Simulation summary

1. hexagonal Li2Th(CN2)3 (P63/mcm): HSE06 theoretical lowest direct bandgap 4.47 eV
2. alpha-sodium molybdate: HSE06 theoretical lowest direct bandgap 6.00 eV [lab value: optical gap = 4.57 eV (absorption edge from [F(R)hv]^2 plot, UV-Vis diffuse reflectance)]
3. rhombohedral RbTlO2 (R-3m): HSE06 theoretical lowest direct bandgap 2.22 eV
4. CaPb3F8 (Pm-3m): HSE06 theoretical lowest direct bandgap 5.77 eV, bandgap calculated with spin–orbit coupling (SOC) 5.47 eV
5. cubic CsBaAs (F-43m): HSE06 theoretical lowest direct bandgap 1.63 eV
6. orthorhombic RbAlAs2 (Fmmm): r2SCAN+rVV10 theoretical lowest direct bandgap 0.13 eV
7. monoclinic Ca4NCl5 (C2/m): HSE06 theoretical lowest direct bandgap 3.90 eV
8. trigonal CaAl2C2 (P-3m1): HSE06 theoretical lowest direct bandgap 2.77 eV
9. rhombohedral Sn2SeI2 (R-3m): HSE06 theoretical lowest direct bandgap 1.07 eV
10. orthorhombic NaCdAs (Pca21): HSE06 theoretical lowest direct bandgap 0.86 eV
11. hexagonal RbNbO2 (P63/mmc): HSE06 theoretical lowest direct bandgap 2.19 eV
12. Ba2ZnN2 (I4/mmm): HSE06 theoretical lowest direct bandgap 1.28 eV
13. orthorhombic LiSbS2 (Pna21): HSE06 theoretical lowest direct bandgap 1.08 eV
14. trigonal RbGeIO6 (P312): HSE06 theoretical lowest direct bandgap 4.72 eV, bandgap calculated with spin–orbit coupling (SOC) 4.62 eV
15. tetragonal NaAg2Cl3 (I4/mmm): r²SCAN theoretical lowest direct bandgap 3.25 eV
16. trigonal CaMn2N2 (P-3m1): r2SCAN+rVV10 theoretical lowest direct bandgap 0.49 eV
17. InSeCl (Cm): HSE06+D3 theoretical lowest direct bandgap 2.74 eV, calculated density 5.00 g/cm^3, decomposition energy (negative if stable) 16 meV atom⁻¹ [lab value: InSeCl (CdCl2 type, R-3m): density = 4.52 g/cm³ (experimental density, not X-ray)]
18. orthorhombic arsenic pentachloride (Pmmn): HSE06 theoretical lowest direct bandgap 2.39 eV
19. CsAlSe2 (C2/c): HSE06 theoretical lowest direct bandgap 3.79 eV
20. tetragonal Ba2ZnF6 (I4/mmm): HSE06 theoretical lowest direct bandgap 8.16 eV
21. hexagonal thallium tellurite (P63): HSE06 theoretical lowest direct bandgap 3.83 eV, calculated density 6.24 g/cm^3
22. tetragonal scheelite BiVO4 (I41/a): HSE06 theoretical lowest direct bandgap 3.33 eV, bandgap calculated with spin–orbit coupling (SOC) 3.05 eV
23. trigonal Zn2AsPSe6 (P31m): HSE06 theoretical lowest direct bandgap 1.49 eV
24. pyrite-type OsS2 (Pa-3): r²SCAN theoretical lowest direct bandgap 0.44 eV